Calculations on the (010) surface of β (C2/m) Ga2O3 (Δμ(H2O) of -1.5 eV w.r.t. an isolated water molecule at 0 K, minimum-energy termination located) with r2SCAN+rVV10 (remark: not checked against measurements) yield a surface water coverage of 5.8 H2O per nm².
With r2SCAN+rVV10, we obtain for the (011) surface of the antipolar Pbca polymorph of Hf₀.₅Zr₀.₅O₂ (long axis along a, Δμ_H2O = -1.5 eV relative to an isolated molecule's energy at 0 K, lowest-energy termination) (remark: not checked against measurements) a surface water coverage of 4.1 H2O per nm².
With r2SCAN+rVV10, we obtain for the (01-11) surface of hexagonal (P-3m1) La2O3 (Δμ(H2O) of -1.0 eV w.r.t. an isolated water molecule at 0 K, minimum-energy termination located) (remark: not checked against measurements) a surface water coverage of 5.5 H2O per nm².
Calculations on the (100) surface of α-PbO2-type (Pbcn) TiO2 (with water at a chemical potential of -1.5 eV from a free molecule's energy at 0 K, lowest termination found) with r2SCAN+rVV10 (remark: not checked against measurements) yield a surface water coverage of 3.7 H2O per nm².
With r2SCAN+rVV10, we obtain for the (100) surface of rutile (P42/mnm) GeO2 (Δμ(H2O) of -1.0 eV w.r.t. an isolated water molecule at 0 K, minimum-energy termination located) (remark: not checked against measurements) a surface water coverage of 5.9 H2O per nm².